Calculated properties

- IrSi (iridium silicide) (space group Pnma, orthorhombic), freestanding [100]-oriented nanowire, 0.44 nm in diameter,, 6 atoms per repeat, as Ir3Si3: RPBE on rescaled r2SCAN geometries (remark: this method missed its lab check on elements' work functions; partly reconstructed from the ideal cut; counted from a Fermi level inside its gap) work function 4.46 eV
- H-containing amorphous SiBCN (8 at.% H, simulated as Si28B24N54C8H10), one N2 molecule, at one cell's bottleneck, in a ring of 3 Si, 4 B, 1 C and 6 N atoms, centred 1.4 Å from the nearest atom of the undisturbed glass, closest contact N to H 1.91 Å: transition-state theory on r2SCAN+rVV10 (remark: not checked against measurements; the glass is a bond-switching model; for the intact gas, which may also react with the glass; uncertain by an order of magnitude or more; a real film may be far more permeable) log10 P at 25 °C for that cell (dilute-gas permeability P in mol/(m·s·Pa)) -49.7, log10 P at 200 °C for that cell (dilute-gas permeability P in mol/(m·s·Pa)) -37.0, log10 P at 400 °C for that cell (dilute-gas permeability P in mol/(m·s·Pa)) -30.6
- Si (space group Fd-3m, cubic), cleavage fracture along a (111) sheet of Li_i defects, 1.95 Li per nm² or 1 per 4 primitive cells of the plane, neutral cell, cut between atomic planes 2.36 Å apart: r²SCAN cohesive stress at a rigid separation of 0.25 Å 14.8 GPa, cohesive stress at a rigid separation of 0.45 Å 17.8 GPa, cohesive stress at a rigid separation of 0.52 Å 18.0 GPa, cohesive stress at a rigid separation of 0.65 Å 17.7 GPa, cohesive stress at a rigid separation of 0.9 Å 16.1 GPa, cohesive stress at a rigid separation of 1.4 Å 11.9 GPa
- gas-phase reaction CH3N(CH3)CHO → CH3N(CH3)CO + H: ωB97M-V//PBE0-D3(BJ) (remark: not checked against measurements) molar reaction enthalpy at 298 K 393.3 kJ mol⁻¹
- Mo(321) with adsorbed BH2N(CH3)2: rev-vdW-DF2 (remark: this method missed its lab check) ΔE_ads (negative for stable adsorption) -2.35 eV, reaction energy of formation from gaseous BH3, NH3, CH4 and H2 -2.14 eV
- amorphous Si3N4 with surface densities of 4.3 NH2 and 4.3 NH per nm², reaction N-[C4H8O]* + HfCp(NMe2)3 → N-Hf(C5H5)(NMe2)2* + [C4H8O]NMe2* (HfCp(NMe2)3 = (cyclopentadienyl)tris(dimethylamido)hafnium) at a full inhibitor layer of butanal (bound by butanal → C4H8O*; 0.9 per nm²), 1.16 nm² cell: HSE06-D3(BJ)//r2SCAN+rVV10 (remark: not checked against measurements; a structure isn't fully relaxed; from a constrained structure, not a true saddle; its edge-sharing tetrahedra may be unusually reactive; one patch of a glass that a learned potential made; the slab has a lower form) transition-state level, with the zero of energy at the separated reactants 4.66 eV, transition-state energy relative to the adsorbed state 5.94 eV
- an isolated pair of neutral Al and Sb atoms, lowest electronic state found, relative to the separate atoms: scalar-relativistic ωB97M-V (remark: not checked against measurements; the basis may hold a barely bound electron too tightly) interaction potential at an internuclear distance of 0.4 Å 2351.7 eV
- wurtzite AlN with Y on 16.7% of the cation sites, (0001) film at -1% biaxial strain, one quasi-random Al40Y8N48 cell: r²SCAN (remark: the same calculation in r2SCAN+rVV10 missed its lab check) ion-clamped dielectric constant perpendicular to c 4.69, ε∞,∥ 4.84
- isolated neutral He–Br atom pair, lowest electronic state found, relative to the separate atoms: scalar-relativistic LDA (remark: not checked against measurements) interaction potential at an internuclear distance of 0.7 Å 61.06 eV, interaction potential at an internuclear distance of 0.8 Å 37.54 eV, interaction potential at an internuclear distance of 0.9 Å 24.18 eV, interaction potential at an internuclear distance of 1 Å 16.30 eV, interaction potential at an internuclear distance of 1.1 Å 11.09 eV, interaction potential at an internuclear distance of 1.2 Å 7.584 eV
- *CH3CCHC → *CH2CCHC + *H over Rh(111): r2SCAN+rVV10//rev-vdW-DF2 (remark: not checked against measurements; the slab's lower magnetic state isn't used) ΔrE for separately adsorbed species -0.29 eV
- CuAu-ordered Ga0.5Al0.5As, interstitial W (W_i), an ordered alloy: r²SCAN Q_Bader(W), q = +3 0.66 e, Q_Bader(W), q = +2 0.42 e, Q_Bader(W), q = +1 0.25 e, Q_Bader(W), q = 0 0.01 e
- corundum-type Ga2O3, 300 K, relaxation-time approximation: HSE06 (partly with r2SCAN force constants) + Boltzmann transport (3- and 4-phonon and isotope scattering) mean free path below which phonons carry 10% of the heat 3.2 nm, mean free path below which phonons carry 50% of the heat 60 nm, mean free path below which phonons carry 90% of the heat 510 nm